Q: What does DFT-r2SCAN give for Al3ZnSr3 (space group C2/m)?
A: The ρλ along the worst axis is 80.0 ×10⁻¹⁶ Ω m².

Task: estimate the r2SCAN+rVV10 result for Y4SbTe3 (space group I4/mmm).
Answer: spectral extent of optical hyperbolicity 0.00 eV and average interband contribution to Im(ε) in the 800–2500 nm range 3.3